Relaxed structures from a DFT study of the etch step *Zr + *OH + HF(g) + HF(g) → *Zr-F + HF(g) + H2O(g) (HF turning OH into H2O, with a second HF as the proton's relay) on hydroxylated monoclinic ZrO2(001), with 7.5 bridging OH per nm²

They can include metastable forms, forms that only their symmetry keeps from distorting, and reference structures, such as a clean host or a free molecule. Many lattices were held, and may come from another functional. Learned potentials proposed many of the starting structures, and made any amorphous part.

A slab (2 F, 18 H, 72 O and 32 Zr atoms), relaxed in r2SCAN+rVV10 with the first 36 atoms held:
124
Lattice="10.2553 0 0 0 10.4642 0 0 0 27.5" pbc="T T F"
H 3.344 1.965 6.001
H 8.471 1.965 6.001
H 3.344 7.197 6
H 8.47 7.197 6.002
O 3.894 1.322 6.456
O 9.021 1.323 6.457
O 3.893 6.554 6.456
O 9.021 6.554 6.457
H 0.603 0.282 6.557
H 5.73 0.278 6.562
H 0.602 5.511 6.561
H 5.73 5.51 6.561
O 4.349 3.903 6.783
O 9.478 3.904 6.783
O 4.349 9.136 6.783
O 9.477 9.136 6.783
O 1.222 0.825 7.076
O 6.349 0.824 7.077
O 1.222 6.057 7.077
O 6.349 6.056 7.077
Zr 3.026 5.014 7.702
Zr 8.153 5.014 7.702
Zr 3.026 10.246 7.702
Zr 8.154 10.246 7.702
Zr 5.121 2.435 7.93
Zr 10.249 2.435 7.93
Zr 5.122 7.667 7.93
Zr 10.249 7.667 7.93
O 1.74 3.493 8.247
O 6.868 3.492 8.246
O 1.74 8.725 8.247
O 6.868 8.724 8.246
O 3.649 1.244 9.036
O 8.777 1.244 9.037
O 3.649 6.476 9.036
O 8.777 6.476 9.037
O 9.203 3.926 9.338
O 4.071 9.157 9.334
O 9.197 9.155 9.337
O 4.064 3.922 9.355
O 0.861 1.643 9.846
O 5.994 1.637 9.831
O 0.863 6.873 9.842
O 5.99 6.867 9.839
Zr 7.627 2.801 10.233
Zr 2.502 8.034 10.237
Zr 7.628 8.028 10.238
Zr 2.491 2.804 10.255
Zr 4.76 0.232 10.672
Zr 9.888 0.219 10.672
Zr 4.76 5.459 10.679
Zr 9.907 5.453 10.68
O 1.335 4.292 11.012
O 6.439 4.277 10.994
O 1.312 9.512 10.994
O 6.436 9.511 10.991
O 3.187 1.346 11.64
O 8.323 1.344 11.621
O 3.192 6.575 11.631
O 8.331 6.567 11.63
O 8.795 3.88 11.914
O 3.66 9.124 11.91
O 8.781 9.112 11.921
O 3.665 3.896 11.988
O 5.54 0.953 12.542
O 5.549 6.178 12.545
O 0.404 0.925 12.559
O 0.419 6.152 12.575
Zr 2.122 5.01 12.93
Zr 7.216 4.985 12.872
Zr 2.093 10.225 12.875
Zr 7.218 10.225 12.87
Zr 4.346 2.41 13.344
Zr 9.478 2.423 13.285
Zr 9.459 7.636 13.308
Zr 4.36 7.668 13.292
O 0.919 3.528 13.671
O 6.004 3.552 13.689
O 0.859 8.793 13.686
O 5.999 8.824 13.697
O 2.75 1.294 14.244
O 7.929 1.279 14.208
O 7.87 6.513 14.222
O 2.808 6.553 14.228
O 8.355 3.962 14.49
O 3.207 9.224 14.488
O 8.34 9.196 14.513
O 3.225 3.99 14.689
O 5.127 1.674 15.271
O 10.226 1.755 15.309
O 5.093 7.019 15.266
O 10.174 6.986 15.283
Zr 6.875 2.75 15.582
Zr 1.67 2.794 15.599
Zr 1.691 7.99 15.574
Zr 6.858 8.026 15.636
Zr 3.812 0.206 15.862
Zr 8.953 0.199 15.856
Zr 8.908 5.447 15.86
Zr 3.896 5.57 15.989
O 5.63 4.295 16.374
O 0.515 4.444 16.392
O 0.526 9.651 16.427
O 5.624 9.644 16.46
H 1.143 5.185 16.637
O 2.238 6.424 16.714
O 7.637 1.309 16.779
O 2.598 1.444 16.822
O 7.643 6.599 16.796
H 6.246 10.203 16.964
O 8.071 3.886 17.076
H 6.1 4.72 17.112
O 2.954 9.061 17.05
O 8.093 9.152 17.103
H 1.115 10.086 17.064
O 2.967 3.896 17.425
H 3.349 3.019 17.622
H 8.58 3.251 17.588
H 3.485 8.465 17.592
H 8.598 8.476 17.564
F 4.601 6.217 17.864
H 2.774 4.359 18.288
H 3.747 5.822 18.925
F 3.091 5.362 19.502

A slab (2 F, 18 H, 72 O and 32 Zr atoms), relaxed in r2SCAN+rVV10 with the first 36 atoms held:
124
Lattice="10.2553 0 0 0 10.4642 0 0 0 27.5" pbc="T T F"
H 3.344 1.965 6.001
H 8.471 1.965 6.001
H 3.344 7.197 6
H 8.47 7.197 6.002
O 3.894 1.322 6.456
O 9.021 1.323 6.457
O 3.893 6.554 6.456
O 9.021 6.554 6.457
H 0.603 0.282 6.557
H 5.73 0.278 6.562
H 0.602 5.511 6.561
H 5.73 5.51 6.561
O 4.349 3.903 6.783
O 9.478 3.904 6.783
O 4.349 9.136 6.783
O 9.477 9.136 6.783
O 1.222 0.825 7.076
O 6.349 0.824 7.077
O 1.222 6.057 7.077
O 6.349 6.056 7.077
Zr 3.026 5.014 7.702
Zr 8.153 5.014 7.702
Zr 3.026 10.246 7.702
Zr 8.154 10.246 7.702
Zr 5.121 2.435 7.93
Zr 10.249 2.435 7.93
Zr 5.122 7.667 7.93
Zr 10.249 7.667 7.93
O 1.74 3.493 8.247
O 6.868 3.492 8.246
O 1.74 8.725 8.247
O 6.868 8.724 8.246
O 3.649 1.244 9.036
O 8.777 1.244 9.037
O 3.649 6.476 9.036
O 8.777 6.476 9.037
O 4.074 3.925 9.337
O 9.195 3.924 9.343
O 4.071 9.157 9.34
O 9.2 9.158 9.335
O 0.861 1.645 9.842
O 5.989 1.64 9.843
O 0.86 6.876 9.845
O 5.993 6.87 9.842
Zr 2.504 2.798 10.237
Zr 7.625 2.801 10.246
Zr 2.5 8.032 10.24
Zr 7.629 8.035 10.238
Zr 4.761 0.224 10.678
Zr 9.893 0.225 10.674
Zr 4.772 5.454 10.678
Zr 9.89 5.453 10.675
O 1.321 4.283 10.986
O 6.448 4.279 11.011
O 1.328 9.532 10.98
O 6.44 9.513 10.997
O 3.193 1.339 11.629
O 8.319 1.34 11.634
O 3.199 6.569 11.625
O 8.317 6.57 11.633
O 3.672 3.876 11.92
O 8.792 3.882 11.941
O 3.662 9.115 11.933
O 8.791 9.113 11.909
O 0.404 0.925 12.569
O 5.54 0.938 12.564
O 0.405 6.148 12.555
O 5.543 6.162 12.57
Zr 2.096 4.987 12.867
Zr 7.239 4.997 12.907
Zr 2.099 10.229 12.875
Zr 7.23 10.231 12.874
Zr 4.366 2.431 13.314
Zr 9.474 2.425 13.326
Zr 4.353 7.649 13.31
Zr 9.472 7.646 13.295
O 0.905 8.759 13.638
O 0.893 3.538 13.682
O 6.025 3.557 13.712
O 5.997 8.804 13.693
O 2.794 1.29 14.223
O 7.894 1.304 14.234
O 2.765 6.522 14.207
O 7.906 6.539 14.238
O 3.221 3.976 14.496
O 3.22 9.207 14.549
O 8.347 9.221 14.484
O 8.367 4.009 14.557
O 10.214 1.748 15.315
O 5.062 6.997 15.309
O 10.209 7.001 15.273
O 5.084 1.764 15.35
Zr 1.724 2.772 15.595
Zr 6.87 2.8 15.648
Zr 1.706 7.989 15.565
Zr 6.842 8.006 15.596
Zr 3.822 0.235 15.866
Zr 8.937 0.212 15.856
Zr 3.81 5.44 15.853
Zr 8.949 5.492 15.955
O 0.56 9.69 16.34
O 0.521 4.38 16.391
O 5.63 4.432 16.441
O 5.611 9.627 16.467
H 1.165 10.365 16.723
O 2.441 1.27 16.786
O 7.615 1.319 16.801
O 7.474 6.513 16.768
O 2.495 6.567 16.763
H 6.252 5.058 16.872
H 1.074 4.871 17.023
O 8.116 9.086 17.048
H 6.235 10.168 16.986
O 2.948 3.872 17.072
O 8.086 3.902 17.129
O 2.958 9.084 17.209
H 3.659 8.44 17.386
H 3.481 3.258 17.584
H 8.622 3.257 17.599
H 8.588 8.457 17.605
F 9.987 6.54 18.053
H 2.005 8.689 18.194
H 0.423 7.175 18.33
F 1.284 8.294 18.8

A slab (2 F, 18 H, 72 O and 32 Zr atoms), relaxed in r2SCAN+rVV10 with the first 36 atoms held:
124
Lattice="10.2553 0 0 0 10.4642 0 0 0 25" pbc="T T F"
H 3.344 1.965 6.001
H 8.471 1.965 6.001
H 3.344 7.197 6
H 8.47 7.197 6.002
O 3.894 1.322 6.456
O 9.021 1.323 6.457
O 3.893 6.554 6.456
O 9.021 6.554 6.457
H 0.603 0.282 6.557
H 5.73 0.278 6.562
H 0.602 5.511 6.561
H 5.73 5.51 6.561
O 4.349 3.903 6.783
O 9.478 3.904 6.783
O 4.349 9.136 6.783
O 9.477 9.136 6.783
O 1.222 0.825 7.076
O 6.349 0.824 7.078
O 1.222 6.057 7.077
O 6.349 6.056 7.077
Zr 3.026 5.014 7.702
Zr 8.153 5.014 7.702
Zr 3.026 10.246 7.702
Zr 8.154 10.246 7.702
Zr 5.121 2.435 7.93
Zr 10.249 2.435 7.93
Zr 5.122 7.667 7.93
Zr 10.249 7.667 7.93
O 1.74 3.493 8.247
O 6.868 3.492 8.246
O 1.74 8.725 8.247
O 6.868 8.724 8.246
O 3.649 1.244 9.036
O 8.777 1.244 9.037
O 3.649 6.476 9.036
O 8.777 6.476 9.037
O 4.073 3.921 9.333
O 9.197 3.925 9.341
O 4.064 9.156 9.343
O 9.196 9.153 9.344
O 0.876 1.611 9.83
O 5.989 1.638 9.845
O 0.872 6.855 9.819
O 5.995 6.869 9.838
Zr 2.501 2.793 10.234
Zr 7.625 2.802 10.242
Zr 2.499 8.02 10.239
Zr 7.626 8.033 10.25
Zr 4.761 0.221 10.68
Zr 9.889 0.222 10.681
Zr 4.776 5.448 10.673
Zr 9.883 5.47 10.673
O 1.303 4.279 10.986
O 6.448 4.274 11.01
O 6.444 9.513 11.002
O 1.268 9.444 11.058
O 3.191 1.334 11.625
O 8.318 1.338 11.636
O 3.203 6.564 11.628
O 8.317 6.569 11.635
O 3.659 3.876 11.902
O 8.792 3.89 11.933
O 3.643 9.112 11.926
O 8.792 9.118 11.946
O 0.417 0.947 12.535
O 0.442 6.232 12.533
O 5.539 0.93 12.566
O 5.55 6.157 12.551
Zr 2.081 4.982 12.851
Zr 7.25 5.014 12.898
Zr 2.067 10.195 12.9
Zr 7.231 10.229 12.893
Zr 4.347 2.415 13.29
Zr 9.463 2.414 13.31
Zr 4.354 7.639 13.3
Zr 9.5 7.68 13.357
O 0.871 3.546 13.651
O 5.991 3.584 13.706
O 6.008 8.779 13.669
O 0.811 8.922 13.913
O 2.776 1.257 14.204
O 7.858 1.346 14.237
O 2.757 6.5 14.224
O 7.929 6.573 14.237
O 3.206 3.947 14.455
O 8.347 4.019 14.54
O 3.237 9.15 14.514
O 8.321 9.27 14.539
O 10.214 1.698 15.252
O 5.033 1.78 15.32
O 10.245 6.924 15.273
O 5.074 6.954 15.256
Zr 1.72 2.765 15.548
Zr 6.814 2.812 15.597
Zr 6.816 7.999 15.59
Zr 1.806 7.816 15.655
Zr 3.798 0.189 15.823
Zr 3.877 5.352 15.83
Zr 8.85 0.297 15.926
Zr 8.94 5.476 15.962
O 0.571 4.358 16.295
O 5.617 9.664 16.416
O 5.667 4.43 16.48
O 7.371 6.444 16.741
H 6.249 10.352 16.741
O 7.397 1.238 16.787
O 2.421 1.273 16.778
H 6.31 5.149 16.753
O 2.603 6.424 16.813
O 2.994 3.788 17.028
O 8.167 3.766 17.008
H 1.08 4.806 16.99
O 8.21 9.003 16.979
O 2.857 9.13 16.981
H 1.13 0.547 17.219
O 0.219 0.108 17.387
H 3.485 3.12 17.514
F 0.643 8.066 17.59
H 0.365 9.659 17.713
H 0.036 7.031 17.836
H 8.199 8.763 17.909
H 2.765 8.947 17.918
H 8.112 3.601 17.952
F 9.775 6.11 17.955

A slab (2 F, 18 H, 72 O and 32 Zr atoms), relaxed in r2SCAN+rVV10 with the first 36 atoms held:
124
Lattice="10.2553 0 0 0 10.4642 0 0 0 25" pbc="T T F"
H 3.344 1.965 6.001
H 8.471 1.965 6.001
H 3.344 7.197 6
H 8.47 7.197 6.002
O 3.894 1.322 6.456
O 9.021 1.323 6.457
O 3.893 6.554 6.456
O 9.021 6.554 6.457
H 0.603 0.282 6.557
H 5.73 0.278 6.562
H 0.602 5.511 6.561
H 5.73 5.51 6.561
O 4.349 3.903 6.783
O 9.478 3.904 6.783
O 4.349 9.136 6.783
O 9.477 9.136 6.783
O 1.222 0.825 7.076
O 6.349 0.824 7.078
O 1.222 6.057 7.077
O 6.349 6.056 7.077
Zr 3.026 5.014 7.702
Zr 8.153 5.014 7.702
Zr 3.026 10.246 7.702
Zr 8.154 10.246 7.702
Zr 5.121 2.435 7.93
Zr 10.249 2.435 7.93
Zr 5.122 7.667 7.93
Zr 10.249 7.667 7.93
O 1.74 3.493 8.247
O 6.868 3.492 8.246
O 1.74 8.725 8.247
O 6.868 8.724 8.246
O 3.649 1.244 9.036
O 8.777 1.244 9.037
O 3.649 6.476 9.036
O 8.777 6.476 9.037
O 4.069 3.921 9.337
O 9.198 3.919 9.335
O 9.197 9.154 9.347
O 4.061 9.156 9.351
O 0.881 1.601 9.827
O 5.991 1.634 9.846
O 0.886 6.84 9.791
O 5.997 6.867 9.833
Zr 2.5 2.79 10.239
Zr 7.628 2.799 10.24
Zr 2.495 8.02 10.243
Zr 7.622 8.038 10.25
Zr 4.763 0.223 10.69
Zr 9.89 0.223 10.684
Zr 4.766 5.455 10.669
Zr 9.892 5.468 10.659
O 1.292 4.253 11.007
O 6.439 4.27 11.004
O 6.437 9.507 11.018
O 1.264 9.437 11.077
O 3.191 1.335 11.636
O 8.325 1.339 11.638
O 3.208 6.57 11.62
O 8.326 6.568 11.625
O 3.65 3.883 11.916
O 8.79 3.889 11.923
O 3.646 9.12 11.945
O 8.789 9.125 11.946
O 0.432 0.969 12.539
O 5.553 6.179 12.538
O 0.479 6.273 12.455
O 5.545 0.942 12.574
Zr 2.084 5.004 12.856
Zr 7.229 5.013 12.872
Zr 2.065 10.194 12.919
Zr 7.242 10.233 12.907
Zr 4.333 2.413 13.306
Zr 9.473 2.42 13.315
Zr 4.381 7.663 13.315
Zr 9.5 7.655 13.329
O 0.823 3.633 13.724
O 5.954 3.607 13.714
O 6.029 8.8 13.702
O 0.799 8.924 13.924
O 2.751 1.27 14.229
O 7.876 1.338 14.246
O 2.813 6.512 14.212
O 7.915 6.565 14.21
O 3.189 3.963 14.477
O 8.31 3.999 14.495
O 3.243 9.155 14.536
O 8.355 9.255 14.567
O 0.077 6.742 15.095
O 10.222 1.727 15.275
O 5.023 1.785 15.328
O 5.142 6.959 15.289
Zr 1.711 2.824 15.597
Zr 6.798 2.814 15.593
Zr 1.763 7.824 15.647
Zr 6.869 8.034 15.627
Zr 3.903 5.392 15.827
Zr 3.759 0.203 15.851
Zr 8.968 5.424 15.855
Zr 8.861 0.313 15.971
O 5.589 9.659 16.418
O 0.516 4.373 16.521
O 5.693 4.441 16.494
O 2.424 1.343 16.807
O 7.436 1.308 16.793
O 2.598 6.436 16.795
O 7.665 6.562 16.772
H 6.188 10.267 16.898
O 3.02 3.846 17.041
O 8.117 3.841 17.048
H 1.152 4.917 17.021
H 6.323 5.006 16.981
O 2.717 9.192 16.99
O 8.104 9.147 17.12
F 0.355 8.026 17.238
H 1.068 0.756 17.33
H 3.496 3.176 17.538
H 8.693 8.476 17.493
O 0.132 0.431 17.566
H 8.615 3.229 17.596
H 2.466 9.236 17.922
H 0.225 10.312 18.344
H 0.714 8.469 18.497
F 0.972 9.018 19.28

A slab (1 F, 15 H, 71 O and 32 Zr atoms), relaxed in r2SCAN+rVV10 with the first 36 atoms held:
119
Lattice="10.2553 0 0 0 10.4642 0 0 0 25" pbc="T T F"
H 3.344 1.965 6.001
H 8.471 1.965 6.001
H 3.344 7.197 6
H 8.47 7.197 6.002
O 3.894 1.322 6.456
O 9.021 1.323 6.457
O 3.893 6.554 6.456
O 9.021 6.554 6.457
H 0.603 0.282 6.557
H 5.73 0.278 6.562
H 0.602 5.511 6.561
H 5.73 5.51 6.561
O 4.349 3.903 6.783
O 9.478 3.904 6.783
O 4.349 9.136 6.783
O 9.477 9.136 6.783
O 1.222 0.825 7.076
O 6.349 0.824 7.078
O 1.222 6.057 7.077
O 6.349 6.056 7.077
Zr 3.026 5.014 7.702
Zr 8.153 5.014 7.702
Zr 3.026 10.246 7.702
Zr 8.154 10.246 7.702
Zr 5.121 2.435 7.93
Zr 10.249 2.435 7.93
Zr 5.122 7.667 7.93
Zr 10.249 7.667 7.93
O 1.74 3.493 8.247
O 6.868 3.492 8.246
O 1.74 8.725 8.247
O 6.868 8.724 8.246
O 3.649 1.244 9.036
O 8.777 1.244 9.037
O 3.649 6.476 9.036
O 8.777 6.476 9.037
O 4.068 3.923 9.341
O 9.198 3.925 9.339
O 4.069 9.157 9.339
O 9.198 9.156 9.34
O 0.866 1.632 9.838
O 5.99 1.639 9.842
O 0.867 6.863 9.836
O 5.99 6.871 9.84
Zr 2.499 2.797 10.242
Zr 7.629 2.797 10.242
Zr 2.501 8.029 10.24
Zr 7.627 8.031 10.241
Zr 4.763 0.225 10.677
Zr 9.89 0.224 10.678
Zr 4.763 5.454 10.677
Zr 9.892 5.457 10.676
O 1.308 4.271 11.008
O 6.447 4.281 10.993
O 1.307 9.502 11.006
O 6.443 9.515 10.995
O 3.191 1.337 11.632
O 8.319 1.335 11.635
O 3.191 6.567 11.629
O 8.321 6.569 11.629
O 3.658 3.881 11.93
O 8.794 3.874 11.928
O 3.66 9.111 11.923
O 8.789 9.112 11.928
O 0.417 0.943 12.556
O 5.535 0.933 12.565
O 0.415 6.178 12.556
O 5.539 6.16 12.556
Zr 2.09 4.989 12.885
Zr 7.229 4.994 12.876
Zr 2.098 10.223 12.879
Zr 7.223 10.223 12.88
Zr 4.352 2.425 13.321
Zr 9.483 2.421 13.323
Zr 4.352 7.65 13.31
Zr 9.476 7.656 13.322
O 0.868 3.567 13.717
O 6.003 3.57 13.69
O 0.863 8.825 13.72
O 6.007 8.784 13.681
O 2.764 1.287 14.233
O 7.903 1.294 14.236
O 2.764 6.534 14.223
O 7.897 6.527 14.223
O 3.212 3.981 14.523
O 8.343 3.976 14.513
O 3.236 9.187 14.516
O 8.33 9.213 14.517
O 10.235 1.712 15.343
O 5.083 1.78 15.307
O 5.082 6.983 15.313
O 10.219 6.971 15.299
Zr 1.726 2.791 15.648
Zr 6.835 2.804 15.618
Zr 1.73 7.999 15.603
Zr 6.835 8.018 15.614
Zr 3.8 0.231 15.848
Zr 8.9 0.237 15.872
Zr 3.798 5.461 15.875
Zr 8.936 5.456 15.863
O 5.628 4.43 16.442
F 0.344 9.513 16.399
O 5.613 9.66 16.392
O 0.494 4.414 16.453
O 2.57 1.403 16.822
O 7.591 1.35 16.799
O 2.422 6.536 16.768
O 7.624 6.58 16.793
H 1.118 4.998 16.928
H 6.241 4.977 16.967
H 6.2 10.167 16.98
O 2.95 3.939 17.12
O 8.068 3.92 17.098
O 2.791 9.22 17.051
O 8.029 9.162 17.114
H 3.492 3.262 17.536
H 8.599 3.27 17.567
H 8.551 8.485 17.557
H 2.218 9.684 17.672
